Calculated properties

(111) surface of germanium with every outermost atom terminated by a single hydrogen atom, etch step (*Ge)GeH(OH)2 + H2O(g) → *GeH + GeH(OH)3(g) (H2O breaking the last Ge-Ge back bond), 1.25 nm² cell; RPBE//r2SCAN+rVV10 (remark: not checked against measurements); E_ads of the reactant (negative if bound): -0.15 eV; reaction energy from separated reactants to separated products: 0.00 eV; energy change on forming the adsorbed products from the separated reactants: 0.17 eV; desorption energy of the gas-phase product: -0.16 eV
α-cristobalite SiO2(101) with 4.9 Q3 silanols (single Si-OH) per nm², reaction O-Co(C5H5)* + MeOH → O-Co(OMe)* + CpH (co-reactant's ligand exchange; following O-H* + CoCp2 → O-Co(C5H5)* + CpH; the grafted Co is bonded to one O and one OH of the surface), 1.63 nm² cell; ωB97M-V//r2SCAN+rVV10 (remark: not checked against measurements; its electronic state is in doubt; the reference surface isn't in its lowest form; the reference surface relaxed to a lower form); reactant adsorption energy (negative if bound): -0.66 eV
Si(100)-(2×1), with one H on each dimer atom, etch step (*Si)2(*SiH)Si• + CH2F2(g) → (*Si)2(*SiH)SiF + CH2F(g) (the dangling bond taking F from CH2F2), 1.18 nm² cell; rev-vdW-DF2//r2SCAN+rVV10 (remark: not checked against measurements); E_ads of the reactant (negative if bound): -0.18 eV; reaction energy from separated reactants to separated products: -0.49 eV; energy change on forming the adsorbed products from the separated reactants: -0.69 eV; desorption energy of the gas-phase product: 0.20 eV